{"compound": "Al5InN4As2", "space_group": "R3", "method": "LDA", "remark": "without LO-TO splitting", "highest phonon wavenumber at q = 0 (without LO–TO splitting) [1/cm]": 811}
{"compound": "HfP2O6F2", "space_group": "P-3m1", "method": "rVV10", "G_VRH [GPa]": 30.61, "VRH Young's modulus [GPa]": 72.97, "elastic tensor component C11 [GPa]": 170.8, "elastic tensor component C12 [GPa]": 56.43, "elastic tensor component C13 [GPa]": 18.78}
{"compound": "IrTeBr", "space_group": "P3m1", "method": "PET-MAD-S 1.6+D3(BJ) (machine-learned potential)", "elastic tensor component C44 [GPa]": 13.05, "ν_VRH": 0.269}
{"compound": "ZnMg3SeTeS2", "space_group": "Pmm2", "method": "PBEsol", "bulk modulus [GPa]": 52}
{"compound": "HgCd2STe2", "space_group": "Cm", "method": "GLLB-SC", "electron effective mass m* [m₀]": 0.06}
{"compound": "Sc2AsSe", "space_group": "R-3m", "method": "r2SCAN", "D_calc [g cm⁻³]": 4.935, "mean NN distance [angstrom]": 2.712, "lattice parameter a [angstrom]": 3.862, "c lattice constant [angstrom]": 19.06, "average Se-site bond length (6 nearest neighbors) [angstrom]": 2.792}
{"compound": "ordered Sn0.875Ge0.125", "space_group": "Cm", "system": "under 6 GPa", "method": "vdW-DF-cx", "density of states within about 0.2 eV of the Fermi energy [states/eV per atom]": 0.077}
{"compound": "Li4Cs2Br5Cl", "space_group": "I-42m", "system": "under 1.5 GPa", "method": "HSE06", "volumetric change [%]": -6.830}